Computed values

r2SCAN predicts that HfCoBC (P4/nmm) has a C11 of 424 GPa, a C12 of 181 GPa, a C13 of 152 GPa, a C33 of 451 GPa, a C44 of 114 GPa and a C66 of 200 GPa.

r2SCAN+rVV10 predicts that rocksalt SrS has an energy offset between the first and second valence bands of 0.00 eV.

r2SCAN+U+rVV10 predicts that cubic SnMn3K4Cl12 (Im-3m) has a first-neighbor distance r(Mn–Cl) of 2.42 Å, a first-neighbor distance r(Sn–Cl) of 2.70 Å and a first-neighbor distance r(K–Cl) of 3.62 Å.

r2SCAN+rVV10 gives monoclinic C10H8BrNO3 (P2_1) an electron band mass of 5.40 m₀.